First-principles data

Within DD-r2SCAN, the (Zr$_{Si}$ + S$_{O}$) complex in quartz (silicon(IV) oxide) (P3$_{2}$21) (net magnetization 1 μB (q = +3), 0 μB (q = +2), metastable geometry for q = +2) (remark: it has rearranged away from the named sites; an unsure charge correction; such values missed their lab check) is found to have a lattice relaxation energy in charge state +3, starting from the relaxed structure of charge state +2 of 2.03 eV and a lattice relaxation energy in charge state +2, starting from the relaxed structure of charge state +3 of 1.56 eV. The reaction AsH2C(CH3)3(g) + CH3* → AsHC(CH3)3* + CH4(g) (exchange with a surface group; the molecule's H atom bonds to the surface group's C atom, and the rest of the molecule stays on the surface) at a surface Ga atom on otherwise adsorbate-free GaSb(110) surface (with an H-terminated Sb neighbour, 1.58 nm² supercell) was studied in r2SCAN+rVV10, where its TS distance between the H and C atoms that become bonded equals 1.44 Å, its TS bond length of the As–H bond that is cleaved equals 1.84 Å, its TS bond length of the Ga–C bond that is cleaved equals 2.18 Å and its lower bound on the magnitude of the imaginary frequency at the transition state equals 1180 1/cm. Within r²SCAN, 3C-SiC (F-43m) containing 3.0×10²¹ cm⁻³ of substitutional O_Si (6.25% of the Si sublattice) (periodic array of neutral dopants, at the undoped r2SCAN lattice, second-lowest competing form, site symmetry -43m) (remark: not checked against measurements) is found to have an energy relative to the favoured configuration with site symmetry mm2 of 0.55 eV, a mean O nearest-neighbour bond length of 1.946 Å and a displacement of the O atom from its ideal lattice site of 0.00 Å. N on O's site near the interface of amorphous Al2O3 on amorphous InGaZn4O7 (6.4 Å into the amorphous InGaZn4O7 from interface 1) was studied in TASK (remark: one site in one model; shallow levels aren't counted; a nearby site is lower; a lower state of another sort isn't counted; includes a wider rearrangement of the stack; a more oxidized form may be more stable), where its stable charge state at the a-InGaZn$_{4}$O$_{7}$ VBM equals 5 e. Within PBEsol, boundary diffusion of N in hcp Ru along the (11-22)[1-100] symmetric tilt boundary (remark: the same calculation in r2SCAN missed its lab check) is found to have a relative stability of substitutional N (energy above the lowest-energy N state there) of 1.64 eV and an energy difference between interstitial N and the most stable state of N there of 0.00 eV. A C atom (bonded to H and 2 C) of intact adsorbed hexafluoroacetylacetone (enol) on bare In$_{0.5}$Ga$_{0.5}$As (110) substrate (surface coverage 0.69 nm⁻²) was studied in PBEsol ΔSCF on r2SCAN+rVV10 geometries (remark: its lab check passed, but had no case like this; the alloy is an ordered stand-in), where its C 1s binding energy (referenced to the vacuum level of the adsorbate-free surface, calibrated to one measured line) equals 289.18 eV. Within HSE06, the point defect Fe$_{i}$ in hafnon (hafnium(IV) silicate) (lowest-energy state along the hop path) (remark: the supercell may bias an open shell's anisotropy; not checked against measurements) is found to have a lowest principal value of the force dipole tensor at defect charge q = +3, Fermi level at the top of the valence band (positive when it dilates the crystal) of 13.5 eV, an elastic dipole P$_{mid}$ (intermediate eigenvalue, positive for outward expansion of the crystal), charge +3, E$_{F}$ = VBM of 13.6 eV and a largest principal value of the elastic dipole tensor in charge state +3 with the Fermi level at the VBM (positive for lattice expansion) of 24.2 eV. Zn diffusion along the Σ5(210)[001] STGB in fcc Rh was studied in RPBE (remark: the same calculation in r2SCAN missed its lab check), where its relative stability of substitutional Zn (energy above the lowest-energy Zn state there) equals 0.00 eV, its energy of the Zn–vacancy complex on Rh sites above the most stable Zn configuration there equals 0.91 eV and its relative energy of the Zn interstitial or interstitialcy, referenced to the most stable Zn state there equals 0.55 eV. Within rev-vdW-DF2, Al(C2H5)2(hfac) adsorbed on Al/Cu-terminated θ-CuAl2(101) (hfac: hexafluoroacetylacetonate) is found to have a vibrational zero-point energy change accompanying adsorption of -0.03 eV, a Bader charge on the adsorbate (net) of -1.63 e, a Δφ on adsorption at 1.88 nm² per adsorbate of 0.20 eV and a highest adsorbate normal-mode frequency (harmonic approximation) of 3085 1/cm. Within binary-encounter-Bethe (BEB) theory on G0W0 levels//ωB97X-D3(BJ), gaseous Ir(iPr-amd)(C2H4) (name: (N,N'-diisopropylacetamidinato)(ethylene)iridium) (remark: not checked against measurements) is found to have a Maxwellian electron-impact ionization rate coefficient at T$_{e}$ = 2 eV of 3.3e-15 m³/s, a Maxwellian electron-impact ionization rate coefficient at T$_{e}$ = 3 eV of 1.7e-14 m³/s, a Maxwellian electron-impact ionization rate coefficient at T$_{e}$ = 5 eV of 8e-14 m³/s and a Maxwellian electron-impact ionization rate coefficient at T$_{e}$ = 10 eV of 3.4e-13 m³/s. The (Ga$_{Al}$ + F$_{O}$) complex in θ-aluminium oxide (charge 0, spin 1/2, on the Al site with 4 O at a mean 1.77 Å and the O site with 3 Al at a mean 1.83 Å, about Cs symmetry, nucleus: O with 3 Al at 1.76 to 1.88 Å, 3.19 Å from the atom with the most spin, mean of 2 alike) was studied in DD-PBE0 on HSE06 geometries (remark: this charge is never the stable one), where its Fermi contact hyperfine coupling a$_{iso}$ of ¹⁷O equals -21.1 MHz, its ¹⁷O anisotropic HFCC A$_{aniso}$ (A∥ = A$_{iso}$ + 2A_aniso) equals -2.21 MHz, its ¹⁷O nuclear quadrupole coupling e²Qq/h equals 3.16 MHz and its Voronoi spin population of the atom equals 0.027 electrons. An In atom (with a share of the trapped electrons; neighbours O at 2.11, 2.14, 2.29, 2.37 and 2.38 Å; nearest metal In at 2.89 Å; 1.94 Å from the defect) at an O vacancy (charge 0; the missing O was bonded to 3 In; nearest metals In at 1.6 Å, In at 1.9 Å, In at 2.3 Å, In at 3.3 Å and In at 3.5 Å) in amorphous indium gallium oxide with an atomic In:Ga ratio of 2:1 was studied in LAK on r2SCAN geometries (remark: such values missed their lab check, which had only other elements; a learned potential made the glass), where its ¹¹⁵In nuclear quadrupole coupling constant (C_Q) equals 288 MHz and its quadrupolar asymmetry parameter η$_{Q}$ equals 0.67. Within r²SCAN, a Zn atom (with a share of the trapped electrons; neighbours O at 2.02 and 2.14 Å; H at 1.75 Å; nearest metal Ga at 2.42 Å; 1.16 Å from the defect) at an O vacancy with one H 2.3 Å away (charge -1; as H on metal; the missing O was bonded to 2 Ga and 1 Zn; the metals nearest to the vacant site are Zn at 1.2 Å, Ga at 1.7 Å, Ga at 2.5 Å, Ga at 3.0 Å and Ga at 3.1 Å) in amorphous gallium zinc oxide with an atomic Ga:Zn ratio of 2:1 (remark: a learned potential made the glass; metals trap two of the electrons) is found to have a change in s-orbital occupation in the atomic sphere relative to the same atom in the defect-free structure of 0.10. Within DD-RSH-CAM, the point defect Au$_{Mg}$ in ordered Mg$_{0.75}$Cd$_{0.25}$Te (P-43m) (ordered alloy) (remark: this method missed its lab check) is found to have a lowest stable net charge of -1 e. Within transition-state theory on HSE06-D3(BJ)//r2SCAN+rVV10 with a CCSD(T) cluster correction, the etch step (*Si)3SiBr + H2O(g) → (*Si)2SiBr(OH) + *SiH (H2O breaking the Si-Si back bond) on Br-Si(111) surface with each top Si atom singly terminated (1.15 nm² slab model) (remark: r2SCAN+rVV10 missed its lab check on barriers; a higher saddle may lie on the way) is found to have a log10 of the rate constant in s⁻¹ for reaction from the adsorbed state at 25 °C of -40.1. a bilayer of SnSSe (Se-Sn-S from the bottom) on SnSSe (S-Sn-Se from the bottom) midway between AbC AcB and AbC BaC stacking (atomic planes listed from the bottom, A/B/C for anions and a/b/c for cations) was studied in optB86b-vdW (remark: not checked against measurements; sensitive to the choice of valence shells), where its total energy relative to the AbC AcB stacking equals 21.02 meV per unit cell and its d$_{int}$ (distance between the layers' facing atomic planes) equals 3.158 Å.